Simulation summary

[r²SCAN+D3(BJ)] SnPtS3Te (P3m1): formation energy from the elements = -0.5 eV/atom
[SevenNet-0 (machine-learned potential)] orthorhombic ZnAg3 (Pmmm, #47): Hill-averaged shear modulus GH = 11.68 GPa, aggregate Young's modulus Y (VRH) = 33.55 GPa, isotropic Poisson ratio (VRH) = 0.436, longitudinal sound velocity vl (polycrystalline) = 3.323 km s⁻¹, speed of sound (shear waves, polycrystal) = 1.118 km s⁻¹, elastic Debye temperature θD = 146.4 K
[MACE-MPA-0 (machine-learned potential)] monoclinic MoWAu10 (C2/m, #12): incompressibility = 149 GPa
[r²SCAN+D3(BJ)] CsMgSbBr6 (P312), at 6 GPa: frequency of the lowest Γ-point optical mode (negative values denote imaginary frequencies) = -48.91 cm^-1, average ε∞ = 4.070, zero-frequency electronic refractive index (directional average) = 2.017, double refraction (ne − no) = -0.068